At the r2SCAN meta-GGA level, selenium incorporated on the lithium sublattice in ferroelectric LN in R3c (site fraction 1/8) shows a substitution energy of 7.68 eV.
At the DFT-LDA level, the neutral indium vacancy in Ag2InY5 in I4/mcm (32-atom supercell, referenced to the pure elements) (remark: doubtful: it includes the strain energy of another functional's geometry) shows a formation energy of 2.55 eV.
At the HSE06 hybrid DFT level, B2NP in Pmc21 shows a calculated smallest direct gap of 1.762 eV.
At the r2SCAN meta-GGA level, rhenium on a lattice site in elemental silver (Ag) (site fraction 1/27) shows a spin polarisation near the Fermi level of -25.14 %.
At the r2SCAN meta-GGA level, RuTa4 in I4/m shows a lattice constant a of 7.291 Å, a lattice constant c of 3.201 Å, a density of 16.10 g/cm³, a mean distance to the nearest neighbour of 2.766 Å and a shortest distance between two atoms of 2.766 Å.
At the DFT (PBEsol) level, arsenic incorporated on the tellurium sublattice (site 1 of 2) in CdS2Te2Zn3 in P3m1 (site fraction 1/8) (remark: doubtful: the moment doesn't fit the electron count, so bands are partly filled on this k-mesh) shows a calculated gap between filled and empty levels of 0.000 eV.
According to r2SCAN+SOC, bismuth incorporated on the tellurium sublattice (site 1 of 3) in a sheet of Te3V2 (with 8.33% bismuth) (remark: doubtful) has a work function of 4.57 eV.
At the SevenNet-0 (machine-learned potential) level, arsenic incorporated on the tellurium sublattice (site 2 of 3) in Pb6SSe2Te3 in P1 (site fraction 1/6) shows a substitution energy of 0.92 eV.
At the optB88-vdW level, Pt substituting for Ag in AgGaTe2 in I-42d (1 in 10) shows a calculated gap between filled and empty levels of 0.000 eV.
At the PET-OMat-S (machine-learned potential) level, LaNiRhSn2 in P4/nmm (remark: without LO-TO splitting) shows a highest zone-center phonon frequency of 224 cm⁻¹.
At the r2SCAN meta-GGA level, the (010) surface of In2GaP2As in Cm (6.1 Å film) shows an ionization potential of 5.34 eV.
According to r2SCAN+SOC, the neutral carbon vacancy in AuCTi3 in Pm-3m (40 atoms per supercell) has a density of states within about 0.4 eV of the Fermi level of 0.689 states/eV per atom.
At the MS-PBEl level, Cd2Ge2PSb3 in C2 shows a formation energy of 0.02 eV per atom.
At the optB88-vdW level, Cu4GeMg2S6Se2Si in Cm (remark: doubtful: it includes the strain energy of another functional's geometry) shows an energy of mixing from MgCu2SiS3Se and MgCu2GeS3Se in the Cm structure of 1.040 meV/atom.
At the r2SCAN meta-GGA level, KNa2P(100) surface in Pmmn (19.6 Å thick) shows an electron affinity of 2.76 eV.
According to r2SCAN+SOC, IrMo2Rh in Pmm2 has a density of states within about 0.4 eV of the Fermi level of 0.743 states/eV per atom.
At the r2SCAN meta-GGA level, BeNaSb(11-20) surface in P63/mmc (8.3 Å thick) shows an electron affinity of 3.14 eV.
At the DFT (PBEsol) level, gallium incorporated on the nickel sublattice (site 5 of 5) in Fe2MnNi5Pt2 in P4mm (with 20% gallium) shows a lattice constant a of 2.645 Å, a lattice constant c of 17.32 Å, a mean distance from the doped site to its 12 nearest neighbours of 2.630 Å and a change in volume per atom of 1.963 %.
At the HSE12s level, Au4Zn(10-11) surface in R-3m (10.0 Å thick) (remark: doubtful: it includes the strain energy of another functional's geometry) shows a surface energy of 0.91 J/m².
At the HSE06 hybrid DFT level, a neutral Cd vacancy (site 1 of 6) in Cd6HgSe7 in R3m (42-atom cell, from the pure elements) (remark: doubtful: it includes the strain energy of another functional's geometry) shows a formation energy of 4.28 eV.
According to r2SCAN+SOC, Au2CaGa2Sr(11-20) surface in P-3m1 (4.6 Å thick) has a calculated band gap of 0.00 eV.
At the TPSS level, sodium incorporated on the hafnium sublattice in zircon-type hafnium orthosilicate (with 25% sodium) shows a net spin moment of the cell of 3 μB and a largest spin moment on one atom of 0.416 μB.
According to HSE06 hybrid DFT, Ir2Rh7(11-20) surface in P-31m (9.3 Å thick) (remark: doubtful: it includes the strain energy of another functional's geometry) has a surface energy of 2.67 J/m².
At the r2SCAN meta-GGA level, C3Ta2Ti2(001) surface in C2/m (10.4 Å thick) shows a work function of 3.24 eV.
At the HSE06 hybrid DFT level, neutral copper on the aluminum site (9-fold site) in Al2Cu2Pt in P3m1 (30-atom supercell, referenced to the pure elements) (remark: doubtful: it includes the strain energy of another functional's geometry) shows a formation energy of 1.12 eV.
According to r2SCAN+rVV10, Al4Cu2Fe in I4/mmm has a volume of 13.6 Å³ per atom.
At the GW (G0W0 from r2SCAN) level, LiYB4H16 in P-42m shows a calculated widest gap near the Fermi level of 8.824 eV and a calculated gap between filled and empty levels of 8.824 eV.
According to DFT (PBEsol), AlB2-type hafnium diboride(11-20) surface in P6/mmm (6.3 Å thick) has a surface energy of 3.96 J/m².
According to DFT (PBEsol), Rh2SrZn(10-10) surface in R-3m (7.6 Å thick) has a calculated band gap of 0.00 eV.
According to DFT (PBEsol), a (100) slab of Ag8Ge (ca. 9 Å thick, outermost silver exchanged for gold) (remark: doubtful) has a density of states within about 0.2 eV of the Fermi level of 0.250 states/eV per atom.
According to MACE-MPA-0+D3(BJ) (machine-learned potential), a neutral sulfur self-interstitial in Cd5HgS3Se3 in Cm (36-atom supercell, referenced to the pure elements) has a formation energy of 1.06 eV.
At the mBEEF level, bismuth incorporated on the selenium sublattice in SSeW in P-6m2 (with 25% bismuth) shows a calculated gap between filled and empty levels of 0.000 eV.